DFT results

| Crystal | Symmetry | Case | Method | Result |
|---|---|---|---|---|
| orthorhombic Sb2Se3 | - | -3% biaxial strain parallel to (100) | rVV10 | elastic strain energy 10.81 meV per atom; average in-plane normal stress (+ tensile, − compressive) -2.000 GPa |
| NaCuC2 | P4/mmm | -1% uniaxial strain along [100] | r2SCAN+D4 | elastic strain energy 0.226 meV per atom; σ_uniaxial (tensile > 0) -0.433 GPa |
| tetragonal BaO2 | I4/mmm | uniaxially strained by +0.75% along [110] | DFT-LDA | elastic strain energy 0.481 meV per atom; σ_uniaxial (tensile > 0) 1.327 GPa |
| CdI2-type HfSe2 | - | +1.5% biaxial strain parallel to (0001) | r2SCAN+D3(BJ) | elastic strain energy 4.941 meV per atom; average in-plane normal stress (+ tensile, − compressive) 2.121 GPa |
| GaInO3 II | - | uniaxially strained by -2.25% along [11-20] | DFT (PBEsol) | elastic strain energy 3.431 meV per atom; σ_uniaxial (tensile > 0) -4.271 GPa |
| monoclinic ZnCu2SiS4 | Pc | uniaxially strained by +1% along [100] | DFT (PBEsol) | elastic strain energy 0.819 meV per atom; σ_uniaxial (tensile > 0) 1.488 GPa |
| tetragonal GaMg2AgO4 | I-42m | applied [001]–[100] shear of +2.25% | DFT-LDA | elastic strain energy 1.022 meV per atom; shear stress 1.159 GPa |
| rhombohedral InB4NAs4 | R3m | +1.2% biaxial strain parallel to (10-10) | MACE-MPA-0 (machine-learned potential) | elastic strain energy 2.844 meV per atom; average in-plane normal stress (+ tensile, − compressive) 2.620 GPa |
| rhombohedral Ga2InBP4 | R3m | +1% biaxial strain parallel to (0001) | GFN1-xTB (tight binding) | elastic strain energy 1.916 meV per atom; average in-plane normal stress (+ tensile, − compressive) 1.466 GPa |
| trigonal HgCd3S2Te2 | P3m1 | uniaxially strained by +2% along [0001] | N12 | elastic strain energy 2.023 meV per atom; σ_uniaxial (tensile > 0) 1.230 GPa |
| monoclinic AuKRbAs | P2_1/m | -2.25% biaxial strain parallel to (010) | MACE-MPA-0 (machine-learned potential) | elastic strain energy 4.542 meV per atom; average in-plane normal stress (+ tensile, − compressive) -1.032 GPa |
| tetragonal InSc2YN4 | P4/mmm | +2% biaxial strain parallel to (001) | MACE-MPA-0 (machine-learned potential) | elastic strain energy 11.22 meV per atom; average in-plane normal stress (+ tensile, − compressive) 6.704 GPa |